Computed values

Q: What does r2SCAN ΔSCF on r2SCAN+rVV10 geometries give for a surface Ni atom (bonded to 6 Al and 4 Ni, and to C of the adsorbate; 0.1 Å below the adsorbate-free surface's top heavy atom; one of 2 alike) beside intact adsorbed CH3 on clean (110)-oriented NiAl surface (1.08 nm⁻² coverage) (remark: its lab check passed, but had no case like this)?
A: The binding energy of the Ni 2p3/2 photoemission line (zero at the Fermi level, calibrated using one measured line) is 852.56 eV, the Ni 2p3/2 CLS relative to the substrate component is -0.32 eV, the Ni 2p3/2 CLS in the initial-state approximation, relative to the substrate peak is -0.24 eV and the ΔBE_final(Ni 2p3/2) vs. substrate peak is -0.08 eV.

Q: What does r2SCAN with semicore states give for an O atom (bonded to 4 Zn at 1.93 to 2.01 Å) in amorphous In-Zn oxide (In:Zn = 1:3) (defect-free, quenched sample 2) (remark: such values missed their lab check; a learned potential made the glass)?
A: The ¹⁷O quadrupolar coupling constant C_Q is 2.16 MHz.

Task: estimate the transition-state theory on r2SCAN+rVV10 result for the reaction MoCl5 → MoCl4* + Cl* at a full inhibitor layer of hexanethiol (bound by HexSH → C6H13S* + ½ H2; 6.1 per nm²) on clean W(110) (1.48 nm² surface unit cell, gas-phase pressure of 10 Pa) (remark: not checked against measurements; each molecule is taken to wait as the bound ion; from a constrained structure, not a true saddle; the inhibitors move aside, over an unknown barrier; the top may be a constrained point on the way into the layer; with estimated vibrations).
Answer: lg of the reactive collision probability at the surface at 400 °C -21.7

Q: What does HSE06//r2SCAN+rVV10 give for an initially pristine (10-10) surface of β-Si3N4 in which 6.0 nitrogen atoms per nm² have each been exchanged for 3 F (in-plane supercell area: 1.32 nm2) (remark: a rebuilt layer, which a real surface needn't reach)?
A: The ΔE_vac vs. the unmodified surface (referenced to the potential deep in the slab) is 0.89 eV.

Q: What does r2SCAN with a full core hole give for an O atom (neighbours Ga at 1.84 Å (which has 4 O), Ga at 1.90 Å (4 O), In at 2.11 Å (4 O); 2.3 Å from the defect) at an O vacancy (charge +2; the missing O was bonded to 1 In and 2 Ga; nearest metals In at 2.5 Å, Ga at 2.6 Å, Ga at 2.8 Å, Zn at 3.3 Å and Zn at 3.3 Å) in reduced-density amorphous InGaZnO4 (ρ = 4.75 g cm⁻³) (convolved with a 1 eV broadening function, energies calibrated on the observed peak of ZnO) (remark: not checked against measurements; a learned potential made the glass)?
A: The O K-edge XANES peak height (absolute cross section, peak 1 of 3) is 0.80 Mb, the absolute height of the 2nd of 3 peaks in the oxygen K-edge absorption spectrum is 1.12 Mb and the photoabsorption cross-section σ at the 3rd of 3 O K-edge peaks is 0.86 Mb.

Task: estimate the r2SCAN-D4//ωB97X-D3(BJ) result for the gas-phase DI channel e⁻ + MoSCl4 → 2e⁻ + MoCl4⁺ + S (remark: not checked against measurements).
Answer: thermochemical threshold Eth(0 K) 11.70 eV

Q: What does harmonic transition-state theory on rev-vdW-DF2 give for cyclo[CCHCH(O)CH2CH2CH]* + * → cyclo[CCCH2CH2CH(O)CH]* + H* over Ru(0001) (remark: this method missed its lab check on barriers)?
A: The log10(k1/s⁻¹), forward step, T = 200 °C is 9.7, the log10(k1/s⁻¹), forward step, T = 300 °C is 10.3, the log10(k1/s⁻¹), forward step, T = 400 °C is 10.7 and the log10(k_rev/s⁻¹) at 300 °C, per site at unit coverages is 7.1.

Q: What does DFT (r2SCAN) give for Al in Fm-3m, No. 225 (constant hydrostatic P = −2 GPa, tension ∥ [100], other σij relaxed, σ and ε referenced to the state under P alone) (remark: past the first instability in r2SCAN)?
A: The enthalpy change ΔH at a tensile strain of 35% is 314.4 meV per atom.

Q: What does transition-state theory on optB88-vdW//r2SCAN+rVV10 give for the reaction Ru(EtCp)2 → C14H17Ru* + H* (by C-H scission, on the surface's metal atoms; Ru(EtCp)2 = bis(ethylcyclopentadienyl)ruthenium) at a full inhibitor layer of pivalic acid (bound by tBuCOOH → C5H9O2* + ½ H2; 3.9 per nm²) on bare TiN(100) (1.78 nm² cell, gas at 10 Pa) (remark: not checked against measurements; from a constrained structure, not a true saddle; its electronic state is in doubt; the reference layer relaxed to a lower form; with estimated vibrations)?
A: The Arrhenius activation energy of the reaction from the adsorbed state at 250 °C is 2.96 eV and the log10 of the forward rate constant from the adsorbed state (s⁻¹) at 250 °C is -15.0.

Task: estimate the PBEsol ΔSCF on r2SCAN+rVV10 geometries result for a Ti atom (bonded to 4 N) of gaseous tetrakis(ethylmethylamido)titanium (Ti(NEtMe)4) (isolated-molecule calculation) (remark: less sure for a transition metal in a compound).
Answer: XPS chemical shift of Ti 2p3/2 vs. Ti bonded to 4 Cl in TiCl4(g) -4.35 eV

Q: What does r2SCAN+rVV10 give for a coherent epitaxial Ir film on Zr(0001) (film thickness of 2 monolayers) (remark: the slab's magnetism may be an artefact)?
A: The workfunction is 5.02 eV, the minimum first-layer–substrate Zr distance is 2.67 angstrom, the absolute Hirshfeld spin moment per atom of the top layer is 1.47 Bohr magnetons and the top-layer d-band center, εd − EF is -1.63 eV.

Q: What does ωB97M-V/C-PCM//B3LYP-D4 give for the aqueous cleavage of the Si-H bond of SiHF2-H by F⁻ (3 further explicit waters, etchant at 1 mol/L, associative path) (remark: this method missed its lab check; no saddle was found, so a constrained structure stands in for it)?
A: The Gibbs energy of activation Δ‡G for TS1 measured from the isolated reactants (formation of the Si-F bond, 25 °C) is 33.5 kJ mol⁻¹.

Task: estimate the B3LYP-D4/C-PCM with no outer waters result for [Al(C5H7O2)(H2O)4]²⁺ dissolved in water (octahedral, singlet, ligand bound by 2 carbonyl O; ligand, in any protonation state: acetylacetonate).
Answer: largest harmonic vibrational wave number ν̃ 3808 cm-1

Task: estimate the CCSD(T)//ωB97X-D3(BJ) result for dissociative ionization of gaseous Ga(SH)3 by electron impact to give Ga(SH)2 + SH⁺ + 2 e⁻ (remark: not checked against measurements).
Answer: thermochemical threshold Eth(0 K) 13.84 eV

Q: What does scalar-relativistic Hartree-Fock give for an isolated pair of neutral Hf and W atoms (lowest electronic state found, relative to the separate atoms) (remark: not checked against measurements)?
A: The interaction potential at an internuclear distance of 0.4 Å is 10114.6 eV, the interaction potential at an internuclear distance of 0.45 Å is 7054.7 eV, the interaction potential at an internuclear distance of 0.5 Å is 4961.1 eV, the interaction potential at an internuclear distance of 0.6 Å is 2519.0 eV, the interaction potential at an internuclear distance of 0.7 Å is 1346.6 eV and the interaction potential at an internuclear distance of 0.8 Å is 759.0 eV.

Q: What does RPBE give for fluorine in an interstitial position (F_i) in Ag (at the global minimum of its migration energy profile) (remark: a doubtful electronic state; the same calculation in PBEsol missed its lab check)?
A: The V_rel is 21.6 Å^3.